Calculated properties

Q: What does r2SCAN+rVV10 give for the band of the skeletal bend at N bonded to two C and Si (mixed with the motion of the slab's own bonds; one mode per cell) at the reacting site after the step HfCp(NMe2)3 → Hf(C5H5)(NMe2)2* + NMe2* on bare Si(100), with buckled dimers (p(2×2)) (1.2 nm² cell) (remark: not checked against measurements; the product may have lower forms)?
A: The out-of-plane IR intensity per cell is 0.4 km/mol.

Q: What does r2SCAN on HSE06 geometries give for C on O's site next to Cl on O's site in α-Al2O3 (R-3c) (charge 0, spin 1/2, about C1 symmetry, nucleus: Al with 5 O at 1.89 to 2.06 Å and 1 C at 1.91 Å, 1.91 Å from the atom with the most spin) (remark: the isotropic part lacks core polarization)?
A: The ²⁷Al isotropic hyperfine coupling constant is -21.8 MHz and the ²⁷Al anisotropic hyperfine constant b (A∥ = a + 2b) is 2.61 MHz.

Task: estimate the r2SCAN+rVV10 on rev-vdW-DF2 geometries result for an ordered monolayer of the phosphonic acid C7H9O3P (R-PO(OH)2 → RPO3H* + ½ H2, R = benzyl) on bare Ag(111) (remark: not checked against measurements; a small difference, which magnifies errors).
Answer: incremental reaction energy per added molecule (3.47 → 3.97 nm⁻², negative if exothermic) -1.5 eV and incremental reaction energy per added molecule (3.97 → 4.63 nm⁻², negative if exothermic) -1.9 eV

Task: estimate the ωB97M-V//r2SCAN+rVV10 result for dicobalt hexacarbonyl tert-butylacetylene adsorbed on bare β-Ga2O3(010) (coverage 0.73 per nm², intact) (remark: not checked against measurements; the surface is metastable, as it has a lower form).
Answer: binding energy to the surface (negative if bound) -2.23 eV

Task: estimate the r2SCAN result for C_Si at the C core of the vacancy-type Frank partial in silicon carbide (P63mc) (4H polytype, b = 1/4[0001], line direction ⟨11-20⟩, fault plane (0001), lowest-energy core found, one defect every 12.3 Å along the line) (remark: this method missed its lab check in Si).
Answer: segregation energy to the dislocation for charge state 0, sign chosen so that positive means attraction 2.05 eV

Task: estimate the r2SCAN result for wurtzite Al0.75Sc0.25N with Mg on 4.17% of the cation sites and Si on 4.17% of the cation sites (stress-free, one quasi-random Al32Sc12Si2Mg2N48 cell, uniform polarization reversal through the layered hexagonal structure) (remark: not checked against measurements).
Answer: activation barrier for ferroelectric switching 132.1 meV per formula unit, ΔE(reversed − initial), same dopant site occupancy 9.0 meV per formula unit and spontaneous polarization Ps (half the switched charge along c) 116.7 μC cm⁻²

Q: What does RPBE//rev-vdW-DF2 give for SiHCl3 adsorbed on Si-terminated Mo3Si(110) precovered with 8.9 C per nm² (1.35 nm² surface supercell) (remark: the same calculation in rev-vdW-DF2 missed its lab check on clean surfaces; the surface itself rearranges; may include a further rebuilding of the surface; it binds differently on the clean surface)?
A: The ΔE_ads relative to the clean surface (positive = weaker adsorption) is 0.10 eV.

Task: estimate the PBEsol result for boron atoms inserted at random interstitial positions in scandium trialuminide (Pm-3m) (N_defects/N_sites = 5.8/100).
Answer: N(EF) 0.36 states/(eV atom)

Q: What does HISS give for Mg on Si's site next to interstitial H in β-Si3N4 (P63/m) (net spin 1 μB at charge -2 and 0 μB at charge -3) (remark: one charge is never the lowest (negative U); it has rearranged away from the named sites; the pair isn't bound at some charges; this method missed its lab check)?
A: The ε(-3/-2) − Ev is 4.20 eV and the Ec − ε(-3/-2) is 2.43 eV.

Task: estimate the DD-r2SCAN result for tin on the zinc site adjacent to the hydrogen interstitial (Sn_Zn–H_i) in wurtzite zinc(II) oxide (P63mc) (N↑ − N↓ equivalent to 1 μB at q = +2 and 0 μB at q = +1) (remark: one charge is never the lowest (negative U); the pair isn't bound at some charges; such values missed their lab check).
Answer: emission linewidth at 0 K for electron capture by the +2 charge state 0.42 eV

Q: What does r2SCAN+rVV10 on rev-vdW-DF2 geometries give for an ordered monolayer of the silanetriol C10H7F17O3Si (O-H* + R-Si(OH)3 → O-Si(OH)2R* + H2O, R = 1H,1H,2H,2H-perfluorodecyl) on hydroxylated monoclinic ZrO2(-111) at a bridging-OH density of 4.5 nm⁻² (molecules packed at 2.25 per nm², 1 to a cell) (remark: this kind of calculation missed its lab check; such changes were mostly too negative; the silanes aren't cross-linked; protons moved, so the layer isn't quite the equation's product; includes a rearrangement of the surface)?
A: The surface-dipole contribution to the work function change on coating (vacuum-level step, no band bending) is 0.39 eV.

Q: What does RPBE on rescaled r2SCAN geometries give for carbon hopping between interstitial positions in titanium mononitride (Fm-3m) (host N pushed off its site and replaced by C in the relaxed initial state) (remark: not checked against measurements; a lower path may have been missed)?
A: The 3D migration energy barrier Em without zero-point correction is 1.71 eV and the Em for 3D diffusion (incl. r2SCAN ZPE) is 1.69 eV.

Task: estimate the r2SCAN with half a core hole result for an O atom (neighbours Ga at 1.85 Å (which has 4 O), Ga at 1.89 Å (4 O), Ga at 1.96 Å (5 O)) in a-In-Ga-O (cation ratio In:Ga = 1:2) (non-defective cell, melt-quench realization 2, spectrum broadened by 1 eV, photon energies calibrated using the experimental ZnO peak) (remark: not checked against measurements; a learned potential made the glass).
Answer: O K-edge absorption cross section at the 1st of 3 peaks 0.99 Mb, O K-edge XAS peak cross-section (peak 2 of 3) 1.05 Mb and oxygen K-edge X-ray absorption cross section at peak 3 of 3 1.04 Mb

Q: What does DLPNO-CCSD(T)/CBS//B3LYP-D4 plus ωB97M-V/SMD solvation give for the Si-N cleavage reaction in silicon nitride wet etching by aqueous HF2⁻ (model cluster Si(OH)3-NH2) (etchant at 1 mol/L, no additional explicit waters, associative path) (remark: this method missed its lab check; the change with temperature is unreliable; with so few waters the barrier may be far off; ωB97M-V's Si-N barriers are far below those from measured etch rates)?
A: The log10 of the per-bond transition state theory rate in s⁻¹ at 80 °C in 1 M etchant is 5.7.

Task: estimate the r2SCAN result for polar o-ZrO2 co-doped on the cation sublattice with Ba (3.12%) and Mo (3.12%) (stress-free, one Zr30BaMoO64 SQS, monodomain, 1 = long axis, 3 = polarization direction with fluorite as the nonpolar reference) (remark: not checked against measurements).
Answer: second-order elastic constant C44 75 GPa, second-order elastic constant C55 56 GPa and second-order elastic constant C66 96 GPa

Q: What does r2SCAN+rVV10 give for the band of the Si-O stretch of OH bonded to Si (mixed with the motion of the slab's own bonds; bend of OH bonded to Si; 5 modes per cell) at the reacting site before the step O-Ru(C5H5)* + HCOOH → O-Ru(O2CH)* + CpH (earlier: RuCp2 binds at O-H and loses Cp as CpH) on α-cristobalite SiO2(101) with 4.9 single silanols per nm² (1.6 nm² cell) (remark: not checked against measurements)?
A: The out-of-plane IR intensity per cell is 290 km/mol.

Q: What does rev-vdW-DF2 give for atomic hydrogen adsorbed on the Rh(211) surface at a cyclopentadienyl precoverage of 1.7 nm⁻² (1.78 nm² surface supercell) (remark: this method missed its lab check on clean surfaces; the search may have missed a lower arrangement of the layer; the clean surface's cell may differ in width)?
A: The ΔE_ads relative to the clean surface (positive = weaker adsorption) is -0.03 eV.

Q: What does rev-vdW-DF2 give for N2H4 adsorbed on Ru(10-15) precovered with 0.6 cymene per nm² (1.69 nm² cell, cymene: p-cymene) (remark: the search may have missed a lower arrangement of the layer)?
A: The shortest N–Ru bond length between adsorbate and surface is 2.19 Å, the maximum N-H bond length within the adsorbate is 1.05 Å and the N–N bond length in the adsorbate is 1.47 Å.

Task: estimate the r2SCAN result for Li on Al's site next to Li on Al's site in wurtzite AlN (P63mc) (in its lowest form at each charge) (remark: the pair may not be bound; not checked against measurements).
Answer: ε(-3/-2) − Ev 1.72 eV, pressure coefficient of the energy separation from the VBM up to the (-2/-3) level 4 meV/GPa and pressure coefficient of the depth of the (-2/-3) charge transition level below the conduction band edge 38 meV/GPa

Q: What does r2SCAN molecular dynamics give for the recoil ejection of Mo from the surface of Mo(110)-(2×1)-O, 0.5 ML O in threefold hollow sites (outward normal kick of 11.75 eV, Mo site with 10 Mo-Mo and 2 Mo-O bonds to the surface, 1.12 Å down from the uppermost atom, 1.12 nm² surface cell at 0 K, one trajectory)?
A: The local moment μ_Mo (within atomic spheres, t = 104.78 fs) is 4.31 μ_B, the local moment μ_Mo (within atomic spheres, t = 131.78 fs) is 4.40 μ_B, the local moment μ_Mo (within atomic spheres, t = 164.77 fs) is 4.46 μ_B and the local moment μ_Mo (within atomic spheres, t = 203.77 fs) is 4.54 μ_B.

Q: What does G0W0@ωB97X-D3(BJ)//ωB97X-D3(BJ) give for gaseous GaH(AsH3) (name: (arsine)hydridogallium) (remark: not checked against measurements)?
A: The binding energy of occupied level 2 counted down from the HOMO, degenerate levels counted once is 10.2 eV, the binding energy of occupied level 3 counted down from the HOMO, degenerate levels counted once is 13.4 eV, the binding energy of occupied level 4 counted down from the HOMO, degenerate levels counted once is 13.6 eV, the binding energy of occupied level 5 counted down from the HOMO, degenerate levels counted once is 13.7 eV, the binding energy of occupied level 6 counted down from the HOMO, degenerate levels counted once is 21.2 eV and the binding energy of occupied level 7 counted down from the HOMO, degenerate levels counted once is 25.5 eV.

Task: estimate the RPBE result for vanadium mononitride (Fm-3m) (under (001)[110] shear, all other stress components relaxed) (remark: the same calculation in r2SCAN missed its lab check; in r2SCAN the structure is unstable, or nearly so, even before it's strained; earlier instabilities weren't tested).
Answer: ideal shear strength (first maximum of the true stress) 29.5 GPa

Q: What does optB88-vdW on rev-vdW-DF2 geometries give for an ordered monolayer of the thiol C10H5F17S (R-SH → RS* + ½ H2, R = 1H,1H,2H,2H-perfluorodecyl) on bare WC(0001), ending in W (molecules packed at 3.42 per nm², 1 to a cell) (remark: this kind of calculation missed its lab check; such changes were mostly too negative; noisy by about 0.05 eV)?
A: The work function change upon coating is -0.67 eV.

Task: estimate the r2SCAN result for Pca2₁ HfO2 with an uncompensated oxygen-vacancy concentration of 3.12% of the O sublattice (film normal (001), +2% biaxial strain, Hf32O62 supercell, collective polarization reversal through the tetragonal phase) (remark: not checked against measurements; the tetragonal structure is no minimum here, so the path may pass by others).
Answer: ΔE(reversed − initial), same dopant site occupancy 0.0 meV per formula unit and spontaneous polarization Ps (half the switched charge along c) 45.8 μC cm⁻²

Q: What does r2SCAN give for beryllium on the gallium site adjacent to selenium on the arsenic site (Be_Ga–Se_As) in zinc-blende gallium(III) arsenide (F-43m) (defect charge of 0) (remark: such values missed their lab check, which had only other elements; one k-point can split like atoms by about 0.3 eV)?
A: The Ga 2p ΔBE (initial state, defective minus perfect crystal, 3-atom average at 3.2 Å from the defect center) is 0.40 eV, the Ga 2p ΔBE (initial state, defective minus perfect crystal, 5-atom average at 4.1 Å from the defect center) is -0.04 eV and the Ga 2p ΔBE (initial state, defective minus perfect crystal, 3-atom average at 4.9 Å from the defect center) is -0.06 eV.

Q: What does r2SCAN give for brittle cleavage parallel to the (100) crystallographic plane of calcia (Fm-3m) (interlayer spacing 2.40 Å at the cut, mixed Ca/O termination on both faces) (remark: not checked against measurements)?
A: The work of cleavage into two relaxed (1×1) surfaces is 1.578 J m⁻², the unrelaxed cleavage energy (total for both faces) is 1.60 J m⁻², the maximum traction under rigid separation is 12.5 GPa, the separation δ at maximum traction is 0.45 Å and the unrelaxed work of separation per bond broken is 0.57 eV.

Q: What does r2SCAN on HSE06 geometries give for hafnium on the indium site adjacent to a zinc-on-gallium antisite (Hf_In–Zn_Ga) in IGZO (P2/m) (Ga and Zn ordered in rows, charge +1, spin 1/2, on the In site with 6 O at a mean 2.19 Å, about Cs symmetry, nucleus: In with 6 O at 2.15 to 2.25 Å, 3.14 Å from the atom with the most spin) (remark: the isotropic part lacks core polarization)?
A: The Fermi contact hyperfine parameter a of ¹¹⁵In is -15.5 MHz and the axial hyperfine parameter b for indium-115 (with A∥ = a + 2b) is -0.34 MHz.

Q: What does r2SCAN give for a Zn atom (bonded to 4 O at 1.91 to 2.03 Å) in a-In-Zn-O (cation ratio In:Zn = 1:2) (pristine structure from quench run 3) (remark: such values missed their lab check; a learned potential made the glass)?
A: The ⁶⁷Zn quadrupole coupling constant (C_Q) is 19.9 MHz and the asymmetry ηQ of the quadrupole coupling tensor is 0.82.

Task: estimate the HSE06 on r2SCAN geometries result for an In atom (bonded to 5 O; 3.24 Å from the defect) at an O vacancy (charge +2; the missing O was bonded to 2 In and 1 Ga; nearest metals In at 2.5 Å, Ga at 2.6 Å, In at 2.6 Å, In at 3.2 Å and In at 3.5 Å) in non-crystalline In–Ga–Zn oxide with [In]:[Ga]:[Zn] = 4:1:1 (remark: such values missed their lab check, which had only other elements; a learned potential made the glass).
Answer: ¹¹⁵In nuclear quadrupole coupling constant (C_Q) -199 MHz

Task: estimate the r2SCAN result for substitutional Nb solute on the Pt site at a coherent (111) twin boundary in platinum (Fm-3m) (remark: not checked against measurements; the reference site may not be converged).
Answer: E_seg at the site nearest the fault plane, negative for binding -0.049 eV

Task: estimate the r2SCAN+rVV10 result for Nb_6 cluster on the clean TiC(100) surface (lowest-energy structure found, unreacted with the surface) (remark: this method missed its lab check).
Answer: Eb = [n E_adatom/slab − E_cluster/slab − (n − 1) E_slab]/n 1.11 eV, energy to remove one atom from the cluster as an isolated adatom 1.80 eV, energy per atom relative to the bulk metal 1.11 eV, average binding energy per atom of the supported cluster, free-atom reference (positive = bound) 5.65 eV and energy cost of dividing into two surface-bound clusters with 4 and 2 atoms 1.84 eV

Task: estimate the RPBE on rescaled r2SCAN geometries result for an isolated [2-1-10] wire in vacuum, 1.03 nm in diameter, of titanium (P63/mmc) (14 atoms in one repeat length) (remark: a lower magnetic state may have been missed).
Answer: largest local magnetic moment on any atom 0.89 μ_B, minimum atomic magnetic moment m_min (negative when opposite to the largest moment) -0.63 μ_B and summed site magnetic moments Σm_i per 14-atom cell 3.25 μ_B